{"compound": "BaPt", "space_group": "P63/mmc", "system": "(11-20) surface plane, 10.0 Å thick", "method": "r²SCAN", "specific surface energy [J/m^2]": 0.69}
{"compound": "Cu2HfSe2Te", "space_group": "C2/m", "system": "(110) surface plane, 11.5 Å thick", "method": "HSE06", "ionization energy [eV]": 5.85}
{"compound": "BaPdP", "space_group": "I41md", "system": "(100) surface plane, 8.7 Å thick", "method": "TM", "DOS near E_F (about ±0.2 eV) [states/eV per atom]": 0.720}
{"compound": "Hf2TiPd2Ni2Sb4", "space_group": "P1", "method": "r2SCAN-L", "DOS near E_F (about ±0.4 eV) [states/eV per atom]": 0.391}
{"compound": "V4In2CN", "space_group": "P-3m1", "system": "O substituting for C, 1 in 4", "method": "PBEsol", "DOS near E_F (about ±0.4 eV) [states/eV per atom]": 0.805}
{"compound": "CuIn3As2Te2", "space_group": "P-4m2", "system": "Hg_Cu, sublattice concentration 1/4", "method": "PBEsol", "remark": "doubtful", "substitutional energy [eV]": 0.18}
{"compound": "Ag6InSb", "space_group": "P4/mmm", "system": "neutral V_Sb, pure-element reservoirs, 32-atom supercell", "method": "HSE06", "remark": "doubtful: it includes the strain energy of another functional's geometry", "E_form [eV]": 0.76}
{"compound": "SrCaSn", "space_group": "F-43m", "system": "(110) surface plane, 16.3 Å thick", "method": "TASK", "calculated lowest direct band-gap energy E_dir [eV]": 1.132}
{"compound": "Ir2Rh", "space_group": "I41/amd", "system": "(001) surface, 11.4 Å film", "method": "HSE06", "calculated E_gap [eV]": 0.00}
{"compound": "CaMg2AsBi", "space_group": "P3m1", "system": "P substituting for Bi, 1 in 9", "method": "HSE06", "calculated widest band gap in the vicinity of the Fermi level [eV]": 1.317, "calculated energy gap between occupied and unoccupied states [eV]": 1.317}
{"compound": "FeIr3", "space_group": "P4/mmm", "system": "Pb_Ir (site 2 of 2), sublattice concentration 1/24", "method": "r²SCAN", "substitutional energy [eV]": 1.72}
{"compound": "Ba2SrSi3O9", "space_group": "R-3m", "method": "rigid-ion Morse (force field)", "Voigt–Reuss–Hill shear modulus [GPa]": 66.38, "modulus of elasticity (Hill average) [GPa]": 172.3, "elastic modulus C11 [GPa]": 231.8, "elastic modulus C12 [GPa]": 110.7, "elastic modulus C13 [GPa]": 50.97, "elastic modulus C33 [GPa]": 404.2}
{"compound": "Ga5Al2As7", "space_group": "Imm2", "system": "neutral As_Ga (site 3 of 3), pure-element reservoirs, 28-atom supercell", "method": "PET-OMat-S (machine-learned potential)", "E_form [eV]": 1.81}
{"compound": "Ti2Rh4Ni2B", "space_group": "I4/mmm", "system": "Hf_Ti, sublattice concentration 1/8", "method": "PBEsol", "DOS near E_F (about ±0.4 eV) [states/eV per atom]": 0.547}
{"compound": "Ba6Ge2O", "space_group": "P21/c", "method": "HSE06", "remark": "doubtful", "calculated widest band gap in the vicinity of the Fermi level [eV]": 0.342, "calculated energy gap between occupied and unoccupied states [eV]": 0.342}
{"compound": "NaNiO2 (sodium nickel oxide)", "space_group": "P21/c", "system": "(010) surface plane, 4.5 Å thick", "method": "PBEsol", "electron work function [eV]": 3.77}
{"compound": "Pt3Au2Cu4", "space_group": "C2/m", "method": "rev-vdW-DF2", "DOS near E_F (about ±0.2 eV) [states/eV per atom]": 0.432}
{"compound": "cubic yttria", "method": "SOGGA", "remark": "doubtful: it includes the strain energy of another functional's geometry", "formation energy [eV atom⁻¹]": -3.62, "expt.": "formation enthalpy = -1907 kJ/mol (298 K)"}
{"compound": "NiPd3Au3In2", "space_group": "Cm", "method": "MACE-MPA-0 (machine-learned potential)", "formation energy [eV atom⁻¹]": -0.27}
{"compound": "CrAlF6", "space_group": "R-3", "method": "LDA", "total magnetic moment per atom [μB/atom]": 0.38}
{"compound": "6H-ZnS", "space_group": "P63mc", "system": "Re substituting for Zn (site 1 of 3), 1 in 18", "method": "rSCAN", "calculated widest band gap in the vicinity of the Fermi level [eV]": 1.246, "calculated energy gap between occupied and unoccupied states [eV]": 0.000, "expt.": "undoped ZnS (6H, P63mc): band gap = 3.84 eV"}
{"compound": "Ga7AlAs2Sb6", "space_group": "Pm", "method": "HSE06", "calculated widest band gap in the vicinity of the Fermi level [eV]": 0.442, "calculated energy gap between occupied and unoccupied states [eV]": 0.442}
{"compound": "Co2AgAl", "space_group": "P-6m2", "method": "PET-OMat-S (machine-learned potential)", "wavenumber of the lowest-lying optical phonon at the Brillouin zone centre (negative if imaginary) [cm^-1]": 71.14}
{"compound": "Rh3Bi2S2", "space_group": "I213", "system": "Se substituting for S, 1 in 8", "method": "optB88-vdW", "remark": "doubtful: it includes the strain energy of another functional's geometry", "substitutional energy [eV]": 0.50}